Simulation summary

PBE+D3(BJ) gives SnMo$_3$S$_8$ [Imm2] a formation energy of -0.66 eV/atom.
r2SCAN predicts that HfTiN$_2$ [P4/mmm] (uniaxially strained by +0.8% along [110]) has a lowest optical phonon at the zone centre (negative if imaginary) of 202.8 cm⁻¹.
PBEsol predicts that VNiSi [F-43m] (+3% (111) biaxial strain) has a net magnetic moment of 0.31 μB/atom.
LAK gives ScTlS$_2$ [P6$_3$/mmc] a mean electron effective mass of 1.29 m_e.